Simulation summary

TaAl5 in P6322; DFT-PBEsol; bulk elastic modulus: 115 GPa
BeCdSSe in P3m1, -1.5% biaxial strain in the (0001) plane; revPBE; harmonic mean of the directional hole effective masses: 0.379 m0